orthorhombic Ni2Sr3 (space group Cmmm) by DFT (r2SCAN) -> average atomic basin volume of strontium from Bader analysis 31.4 Å^3, average atomic basin volume of nickel from Bader analysis 30.2 Å^3
monoclinic HfCrKS4 (space group P2/m) by r2SCAN shifted to the HSE06 gap -> n_∞ 2.44, high-frequency dielectric constant 5.97, refractive index at a wavelength of 589 nm 2.74, Δn (long-wavelength limit) 0.357, optical anisotropy Δn (589 nm) 0.630, photon energy at which the direct absorption coefficient reaches 1 μm⁻¹ 2.39 eV
cubic PtFe7 (space group Im-3m) by DFT (r2SCAN) -> Pt-projected spin moment magnitude from a calculation with spin-orbit coupling 0.59 μ_B, total spin magnetic moment with spin-orbit coupling 20.06 μB per formula unit
tetragonal Cu4SrP2 (space group P42/mnm) by DFT (r2SCAN) -> average Bader charge of Sr 1.35 e, average Bader charge of Cu 0.17 e, average Bader charge of P -1.01 e
orthorhombic IrRhO4 (space group Cmmm) by DFT (r2SCAN) -> perceptual lightness L* 55, CIELAB a* (+ red, − green) 7, b* value -9, chroma C* 11
ZnCo2Cl6 (space group C2/c) by hybrid DFT (HSE06) -> largest absolute integrated magnetization in any Co atomic sphere 2.60 μ_B
tetragonal Sc2O2Te (space group I4/mmm) by r2SCAN + spin-orbit coupling -> hole-band spin splitting 0.00 meV, α (VB spin splitting) 0.00 eV Å, conduction-band spin splitting 0.00 meV, conduction-band spin-splitting coefficient α 0.00 eV Å
edenharterite PbTlAs3S6 by DFT (r2SCAN) -> pressure derivative of the band gap -104 meV/GPa, computed V(dE_g/dV) 1.89 eV, computed direct-gap volume deformation potential a_V 1.79 eV, bulk modulus (K) 18.2 GPa
tetragonal Cs2PoI4 (space group I4/mmm) by r2SCAN+rVV10 -> effective mass of holes in the a–b plane 4.4 mₑ, hole effective mass along the c axis 30 mₑ
Sr3Fe2PtO9 (space group P-3m1) by r2SCAN+U -> interband imaginary permittivity ε″ at 3 eV 4.6, interband imaginary permittivity ε″ at 5 eV 2.1
hexagonal Ta2GeC (space group P63/mmc) by DFT (r2SCAN) -> principal EFG component V_zz at the Ta site -0.66 ×10²¹ V/m², tantalum electric field gradient (EFG) asymmetry parameter 0.00, size of the Ta NMR quadrupolar coupling C_Q 51.0 MHz, highest ν_NQR(Ta) 10.9 MHz, principal EFG component V_zz at the Ge site -10.9 ×10²¹ V/m², germanium electric field gradient (EFG) asymmetry parameter 0.00
Nb4Cr5MnFe2 (space group Amm2) by DFT (r2SCAN) -> average atomic basin volume of niobium from Bader analysis 15.3 Å^3, average atomic basin volume of chromium from Bader analysis 13.0 Å^3, average atomic basin volume of manganese from Bader analysis 13.8 Å^3, average atomic basin volume of iron from Bader analysis 13.7 Å^3
Cu3O2F2 (space group P21/c) by DFT (r2SCAN) -> electron DOS effective mass 10 mₑ, N_C (300 K) 8.3e+20 cm^-3, spacing of the two lowest conduction bands in the spin channel of the CBM 0.00 eV, m_h 3.4 mₑ, density-of-states mass m_d* for holes 6.7 mₑ, effective DOS N_v (T = 300 K) 4.4e+20 cm^-3
orthorhombic PtLa3Si2 (space group Pnma) by DFT (r2SCAN) -> DOS(E_F) (with SOC) 0.48 per eV per atom, cohesive energy including spin-orbit coupling 5.28 eV atom⁻¹
monoclinic Mn5HgCl12 (space group C2/m) by r2SCAN+U+rVV10 -> energy separation between the spin-up and spin-down valence band maxima 0.04 eV, spin splitting between the conduction band edges 0.08 eV
rhombohedral UTl2CsCl6 (space group R3) by r2SCAN+U -> closest U–Cl contact distance 2.77 angstrom, closest Tl–Cl contact distance 3.14 angstrom, closest Cs–Cl contact distance 3.40 angstrom